Zn substituting for Sc at the Σ5 (310)[001] symmetric tilt grain boundary in L12 Al3Sc, one solute atom per 1.06 nm² / r²SCAN (remark: not checked against measurements) / effect of solute on work of separation, per solute atom, Rice-Wang (positive = cohesion-enhancing, negative = embrittling), ground-state solute site on either fracture surface: -0.49 eV / change in work of separation per area, solute in the most favourable surface site on either side of the fracture: -0.07 J/m² / fracture-surface segregation energy, lowest over the sites of both surfaces, relative to substitutional solute in bulk Al3Sc (negative = attractive): -1.52 eV
hydroxylated m-HfO2(-111) with 2.3 terminal OH, 2.3 bridging OH and 2.3 H2O per nm², C atom (in C8H24N4Ta; bonded to 3 H and N; one of 8 alike) of the adsorbed product of the step O-H* + Ta(NMe2)5 → O-Ta(NMe2)4* + HNMe2, areal coverage of 0.76 per square nanometer / r2SCAN+rVV10 (remark: the product may have lower forms) / shortest C-H bond distance: 1.09 Å / length of the longest carbon–hydrogen bond: 1.10 Å / interatomic distance between bonded C and N atoms: 1.47 Å / vertical distance above the highest heavy atom of the adsorbate-free surface: 1.6 Å
gaseous Pb(C4H10NS)2 (C4H10NS has SMILES CN(C)CC[S-]), from the crystal with space group P212121, 4 formula units per primitive cell, an ordered model of a disordered crystal / rev-vdW-DF2 / μ: 2.37 D / minimum harmonic wave number: 40 1/cm / average lead–sulfur bond length: 2.641 Å
initially bare GaN(10-10), after replacing 2 N by 3 O at 3.0 places per nm², reaction 2 N(surface) + 3 H2O(g) → 3 O(surface) + 2 NH3(g), periodic surface cell, 0.99 nm² in area / rev-vdW-DF2//r2SCAN+rVV10 (remark: not checked against measurements) / integral reaction energy at this coverage, averaged from zero coverage: -2.85 eV / coverage-averaged reaction energy, 2.0 nm⁻² → this coverage: -2.54 eV
N vacancy near the interface of SiO2 on polar Al0.25Ga0.75N surfaces, 3.9 Å into the Al0.25Ga0.75N from interface 1, the metal face, (0001), of Al0.25Ga0.75N against SiO2, total charge +1, reaction: the N vacancy + H2 → 2 H on its cations / HISS (remark: one path at one site in one model; the H2 is bound to the site; an end point may not be fully relaxed; the path dips below its end; not checked against measurements) / reaction energy ΔEr (EFS − EIS): -1.82 eV
free-standing (101) slab of tetragonal (P42/nmc) Hf0.5Zr0.5O2 with 6 cation layers, indexed on a 3.6 × 3.6 × 5.2 Å cell, Hf and Zr in alternate planes, with 2 H2O taken up on each face, doped with 1 La for Hf and 1 interstitial H per 45 Å² cell, dopants in the outermost cation layer at the face with the higher vacuum level before doping / LDA on r2SCAN+rVV10 geometries (remark: the same calculation in r2SCAN+rVV10 missed its lab check) / energy of segregation from the slab's innermost layers (negative when energetically favourable): -2.045 eV per La
gas-phase dissociation Al(OH)(Me-amd)2 → Al(Me-amd)2 + OH, Me-amd: N,N'-dimethylacetamidinato / PBE0-D3(BJ)//ωB97X-D3(BJ) (remark: not checked against measurements) / energy required to break the bond at T = 0 K: 5.42 eV
ditantalum nitride in P-31m, Bi_Ta defect / r²SCAN / partial charge on bismuth from Bader analysis: 0.01 e / magnetic moment on the Bi atom: 0 Bohr magnetons / trace of the relaxation volume tensor: 9.1 Å³ / closest Bi-N contact: 2.38 Å / closest Bi-Ta contact: 2.91 Å